DFT results

With DFT-r2SCAN, we obtain for Li2EuGeO2S2 (C2) an energy above the hull (EAH) of 78 meV per atom, a cohesive energy Ec of 4.47 eV/atom and a density of 4.19 g/cm^3. Calculations on Y2Rh3CuGa4 (P-4m2) with DFT-r2SCAN yield an average net Bader charge per Y atom of 1.78 e, an average net Bader charge per Rh atom of -1.24 e, an average net Bader charge per Cu atom of -0.22 e and an average net Bader charge per Ga atom of 0.09 e. Calculations on cubic AuBiCaEu (F-43m) with r2SCAN+rVV10 yield a modulus of the Eu atomic spin moment with SO coupling of 6.84 μ_B and a net spin moment μS from a spin-orbit calculation of 6.99 μB per formula unit. Calculations on KPa2S3 (P63/mmc) with DFT-r2SCAN yield a net magnetic moment μ of 0.16 μB per atom. Calculations on orthorhombic B4Mo3Nb (Amm2) with DFT-r2SCAN yield an interband contribution to ε2 at 0.5 eV of 97, an interband contribution to ε2 at 0.75 eV of 61, an interband contribution to ε2 at 1 eV of 42, an interband contribution to ε2 at 1.25 eV of 32, an interband contribution to ε2 at 1.5 eV of 26 and an interband contribution to ε2 at 2 eV of 19. Calculations on tetragonal CaMg5Y4 (P4/mmm) with DFT-r2SCAN yield a net magnetic moment μ of 0.03 μB per atom. Calculations on WO3 (Pm) with DFT-HSE06 yield a computed electronic band gap of 4.04 eV. Measurements on WO3 (phase not stated) find a band gap of 2.7 eV (indirect, approximate). With DFT-HSE06, we obtain for triclinic LiO6V3 (P1) a computed lowest direct bandgap of 2.32 eV. Calculations on CsRbZrF6 (P-31c) with DFT-r2SCAN yield a Rb quadrupolar coupling magnitude of 13.6 MHz, a highest nuclear quadrupole resonance frequency of rubidium of 6.81 MHz, a zz component of the Zr electric-field-gradient tensor in its principal axis system of 3.31 ×10²¹ V/m², an asymmetry parameter η of the Zr EFG tensor of 0.00, a Zr quadrupolar coupling magnitude of 14.1 MHz and a highest nuclear quadrupole resonance frequency of zirconium of 4.23 MHz. Calculations on tetragonal P2S8Ti (P-4n2) with r2SCAN+rVV10 yield a rigidity modulus of 7.6 GPa, a modulus of elasticity of 20.0 GPa, a transverse contraction ratio of 0.32, a density of 2.30 g/cm^3, a hydrostatic bulk modulus of 15.4 GPa and an elastic anisotropy index Aᵁ of 3.6. With r2SCAN shifted to the HSE06 gap, we obtain for BaPb2F6 (C2/m) a n (λ = 589 nm, E at 8° to c) of 1.62, a real part of the refractive index for E ∥ b at 589 nm of 1.63 and a n(589 nm) nearly ⊥ bc of 1.64. With DFT-r2SCAN, we obtain for YAg2F6 (C2/m) (remark: elastically unstable) a C46 of 10.8 GPa.